{"formula": "atomic Ir adsorbed on Ir(111) precovered with 9.7 O per nm²", "case": "1.03 nm² cell", "xc": "RPBE//rev-vdW-DF2", "remark": "the same calculation in rev-vdW-DF2 missed its lab check on clean surfaces; the layer rearranges into a higher form than its reference, and a lower one may exist; the search may have missed a lower arrangement of the layer", "formation energy (against Ir(s)) [eV]": 0.84, "change in adsorption energy from the clean surface (positive if weaker) [eV]": -0.88}
{"formula": "dried a-SiO2 with strained, exposed Si atoms and 1.4 free OH groups per nm²", "case": "surface O atom (bonded to Si, and to Al of the adsorbate; 0.9 Å below the adsorbate-free surface's top heavy atom) beside reacted AlMe2Cl (split into CH3AlCl (on O) and CH3 (on Si)), coverage 0.69 per nm²", "xc": "r2SCAN ΔSCF on r2SCAN+rVV10 geometries", "remark": "its lab check passed, but had no case like this; one small patch, and a learned potential made the glass; the surface is metastable, as it has a lower form; other products may be lower", "core-level O 1s binding energy (from the vacuum level of the adsorbate-free surface, calibrated to one measured line) [eV]": 537.42, "core-level O 1s binding-energy shift (relative to the substrate's own line) [eV]": -0.74, "initial-state part of the O 1s shift (relative to the substrate's own line) [eV]": -0.60, "final-state (screening) part of the O 1s shift (relative to the substrate's own line) [eV]": -0.14}
{"formula": "clean monoclinic HfO2(-111) slab", "case": "C atom (in C4F5; bonded to 2 C) of reacted hexafluorobutadiene (split into C4F5 (on Hf and O) and F (on Hf)), coverage 0.76 per nm²", "xc": "r2SCAN ΔSCF on r2SCAN+rVV10 geometries", "remark": "its lab check passed, but had no case like this; other products may be lower", "core-level C 1s binding energy (from the vacuum level of the adsorbate-free surface, calibrated to one measured line) [eV]": 290.45}
{"formula": "the gas-phase reaction SbF → Sb + F", "xc": "a collision-limit estimate on CCSD(T)//PBE0-D3(BJ)", "remark": "not checked against measurements", "log10 of an upper bound on the high-pressure rate constant in s⁻¹ (200 °C)": -27.7, "log10 of an upper bound on the high-pressure rate constant in s⁻¹ (300 °C)": -20.3, "log10 of an upper bound on the high-pressure rate constant in s⁻¹ (400 °C)": -15.0}
{"formula": "gas-phase dissociation TaF5(AsH3)⁻ → TaF4(AsH3)⁻ (as loosely held pieces) + F", "xc": "ωB97M-V//ωB97X-D3(BJ)", "remark": "not checked against measurements", "dissociation energy at 0 K [eV]": 5.20}
{"formula": "gaseous IrBr4", "case": "name: iridium tetrabromide", "xc": "binary-encounter-Bethe (BEB) theory on Hartree-Fock orbitals with an ωB97M-V threshold", "remark": "not checked against measurements; its ionization threshold is unsure; Hartree-Fock's electronic state may differ from DFT's; a ground state's spin is unsure", "total electron-impact ionization cross section at 10 eV [Å²]": 0.0653, "total electron-impact ionization cross section at 12 eV [Å²]": 0.585, "total electron-impact ionization cross section at 15 eV [Å²]": 3.13, "total electron-impact ionization cross section at 20 eV [Å²]": 8.04, "total electron-impact ionization cross section at 30 eV [Å²]": 14.1, "total electron-impact ionization cross section at 50 eV [Å²]": 18.7}
{"formula": "an adlayer of atomic N on Si-terminated HfSi(210) (axes b < c < a)", "case": "1.07 nm² cell", "xc": "rev-vdW-DF2", "remark": "not checked against measurements", "mean formation energy per adsorbate (0.9 per nm², against N2(g)) [eV]": -1.34, "mean formation energy per adsorbate (3.7 per nm², against N2(g)) [eV]": -1.31, "mean formation energy per adsorbate (5.6 per nm², against N2(g)) [eV]": -1.27, "mean formation energy per adsorbate (7.5 per nm², against N2(g)) [eV]": -1.25}
{"formula": "the gas-phase reaction Hf(OEt)4 → Hf(OH)(OEt)3 + C2H4", "xc": "ωB97M(2)//PBE0-D3(BJ)", "remark": "not checked against measurements", "reaction enthalpy at 298 K [kJ/mol]": 64.3}
{"formula": "reaction Ni(cyclo[C(CHCH3)CHCHCHCH])(EtCp)* → Ni(EtCp)* + cyclo[C(CHCH3)CHCHCHCH]* on Al/Ni-terminated NiAl(110)", "xc": "optB88-vdW//rev-vdW-DF2", "remark": "the same calculation in rev-vdW-DF2 missed its lab check; no saddle, as the path falls straight to the products", "energy of the proposed path's top above the adsorbed reactant [eV]": 0.14}
{"formula": "gaseous nBuOH", "case": "name: 1-butanol", "xc": "binary-encounter-Bethe (BEB) theory on Hartree-Fock orbitals with an ωB97M-V threshold", "remark": "not checked against measurements", "total electron-impact ionization cross section at 12 eV [Å²]": 0.155, "total electron-impact ionization cross section at 15 eV [Å²]": 1.04, "total electron-impact ionization cross section at 20 eV [Å²]": 3.56, "total electron-impact ionization cross section at 30 eV [Å²]": 7.68, "total electron-impact ionization cross section at 50 eV [Å²]": 11.4, "total electron-impact ionization cross section at 70 eV [Å²]": 12.3}
{"formula": "zinc-blende AlAs", "sg": "F-43m", "case": "C on As's site, charge -1, no free-carrier scattering, 1e20 defects/cm³", "xc": "PBEsol (partly with r2SCAN force constants) + T-matrix and Boltzmann transport", "remark": "the same calculation in r2SCAN missed its lab check on dopants that give free carriers; the defect's scattering is probably a little low", "lattice thermal conductivity at 300 K (free paths limited by boundaries to 20 nm) [W/(m K)]": 5.91, "lattice thermal conductivity at 300 K (free paths limited by boundaries to 100 nm) [W/(m K)]": 12.3, "lattice thermal conductivity at 300 K (free paths limited by boundaries to 1000 nm) [W/(m K)]": 24.5}
{"formula": "orthorhombic antimony selenide", "sg": "Pnma", "case": "B at the Sb position (B_Sb), on the 4c site with 6 Se neighbours at a mean 2.95 Å", "xc": "r2SCAN+rVV10 with HSE06 band edges", "remark": "a further charge may be stable; a charge may not be stable", "highest stable charge [e]": 0.00}
{"formula": "reaction MoO2(acac)2(g) + 4/3 O3(g) → Mo(s) + 10 CO(g) + 7 H2(g)", "case": "acac: acetylacetonate", "xc": "RPBE//rev-vdW-DF2", "remark": "this method missed its lab check, putting depositions too far uphill", "electronic reaction energy [eV]": 3.50, "reaction free energy with each gas at 1 bar (200 °C) [eV]": -8.50, "reaction free energy with each gas at 1 bar (300 °C) [eV]": -10.59, "reaction free energy with each gas at 1 bar (400 °C) [eV]": -12.68}
{"formula": "zinc-blende boron phosphide", "case": "O at an interstitial site (O_i), neutral, 1e20 defects/cm³, 300 K, relaxation-time approximation", "xc": "HSE06 (partly with r2SCAN force constants) + T-matrix and Boltzmann transport", "remark": "the same calculation in r2SCAN missed its lab check; from a small supercell, whose images affect the defect strongly", "phonon frequency (below which 50% of the heat is carried) [THz]": 4.1, "phonon mean free path (below which 50% of the heat is carried) [nm]": 430}
{"formula": "pristine Ru(0001)", "case": "reaction [CHO2]* + HfCp(NMe2)3 → NMe2* + [CHO2]Hf(C5H5)(NMe2)2* (HfCp(NMe2)3 = (cyclopentadienyl)tris(dimethylamido)hafnium) at a full inhibitor layer of HCOOH (bound by HCOOH → CHO2* + ½ H2; 7.6 per nm²), less one molecule per cell,, 1.57 nm² cell, gas at 10 Pa", "xc": "transition-state theory on r2SCAN+rVV10", "remark": "not checked against measurements; with estimated vibrations", "log10 of the net rate per site in s⁻¹, ignoring competing reactions (150 °C)": -21.2, "log10 of the net rate per site in s⁻¹, ignoring competing reactions (250 °C)": -18.5, "log10 of the net rate per site in s⁻¹, ignoring competing reactions (350 °C)": -16.6}
{"formula": "B-tantalum pentoxide", "case": "Bi at the Ta position (Bi_Ta)", "xc": "r2SCAN with HSE06 band edges", "zero phonon line (hole capture at charge -1) [eV]": 2.48, "relaxation energy (hole capture at charge -1) [eV]": 0.93, "mean phonon energy (hole capture at charge -1) [meV]": 70, "lower bound on the Huang Rhys factor (hole capture at charge -1)": 13.3, "classical barrier to nonradiative capture (hole capture at charge -1) [eV]": 0.64, "emission width at 300 K (hole capture at charge -1) [eV]": 0.64}
{"formula": "product complex of the gas-phase reaction Si(CH3)3(N(CH3)2) + Si(O)(OSiH3)3 → Si(CH2)(CH3)2(N(CH3)2) + Si(OH)(OSiH3)3", "case": "doublet; second reactant: a molecular model of a non-bridging oxygen, which is an Si-O radical; surface modeled: silica", "xc": "ωB97M-V//ωB97X-D3(BJ)", "remark": "not checked against measurements", "enthalpy at 298 K relative to the separated reactants [kJ/mol]": -134.7}
{"formula": "amorphous Ga-Zn-O with Ga:Zn = 1:1", "case": "O atom (bonded to 2 Ga and 2 Zn; 2.64 Å from the defect) at an O vacancy (charge +2; the missing O was bonded to 1 Ga and 3 Zn; nearest metals Ga at 2.5 Å, Zn at 2.6 Å, Zn at 2.7 Å, Zn at 2.8 Å and Ga at 3.6 Å)", "xc": "HSE06 on r2SCAN geometries", "remark": "such values missed their lab check; a learned potential made the glass; includes a lasting rearrangement of the glass", "quadrupole coupling C_Q of ¹⁷O [MHz]": -4.74}
{"formula": "the gas-phase ion-pair formation e⁻ + InHF → InH⁺ + F⁻ + e⁻", "xc": "CCSD(T)//ωB97X-D3(BJ)", "remark": "not checked against measurements", "thermochemical threshold energy at 0 K [eV]": 8.24}
{"formula": "amorphous oxide with a metal composition of In:Ga:Zn = 10:1:1", "case": "In atom (bonded to 4 O; 3.08 Å from the defect) at an O vacancy holding one H (charge +1; as H on metal; the missing O was bonded to 3 In; nearest metals In at 2.0 Å, In at 2.3 Å, In at 2.4 Å, In at 3.1 Å and In at 3.6 Å)", "xc": "r2SCAN meta-GGA", "remark": "not checked against measurements; a learned potential made the glass; without the cell's charged background, about 0.2 eV higher per unit of positive charge; with the core hole its sign may differ", "initial-state In 1s binding-energy shift (relative to its element's mean in the defect-free film) [eV]": 0.64, "initial-state In 1s binding-energy shift (relative to the same atom without the defect) [eV]": 0.01}
{"formula": "Pbca-phase HfO2:V (V on 12.5% of cation sites) with compensating cation vacancies on 3.12% of cation sites", "case": "stress-free, one quasi-random Hf27V4O64 cell", "xc": "r2SCAN+rVV10", "volume per cation site [Å³]": 32.30}
{"formula": "the reaction CH3C(CH3)NH2* → CH3C(CH2)NH2* + H* on Rh(111)", "xc": "rev-vdW-DF2", "remark": "not checked against measurements", "reaction energy (each species adsorbed separately) [eV]": -0.22}
{"formula": "beta-gallium oxide", "sg": "C2/m", "case": "N at an interstitial site (N_i), charge 0, spin 1/2, about C1 symmetry, nucleus: O with 1 N at 1.32 Å and 1 Ga at 1.90 Å, 1.32 Å from the atom with the most spin", "xc": "HSE06 hybrid DFT", "principal ¹⁷O hyperfine value (smallest in size) [MHz]": 16.7, "principal ¹⁷O hyperfine value (middle in size) [MHz]": 19.2, "principal ¹⁷O hyperfine value (largest in size) [MHz]": -119, "core-polarization part of the isotropic ¹⁷O hyperfine coupling [MHz]": 36.2}
{"formula": "[MoO2(C2H3O2)(C2H4O2)(OH)(H2O)](aq)", "case": "octahedral, singlet, ligand bound by 2 carboxyl O, protonated at carboxyl O; ligand, in any protonation state: acetate", "xc": "ωB97M-V/SMD//B3LYP-D4 with 12 explicit outer waters", "total intrinsic atomic orbital charge on the outer waters [e]": 0.07}